First-principles data

r2SCAN predicts that interstitial H at the coincidence interface of Al3Sc(111) with O-terminated α-quartz SiO2(0001) (most stable site, one solute atom per 0.87 nm², matched at 3:4 surface cells, rotated by 30°, SiO2 strained by 1.7% and 1.7%) (remark: an idealized interface, with no sites tried inside the SiO2; the partner has distorted; a lower structure may exist) has a shortest H-Sc distance from the solute of 1.95 Å, a shortest H-O distance from the solute of 2.62 Å, a Bader charge of the H solute of -0.65 e and a Voronoi volume of the H solute of 15.5 Å³.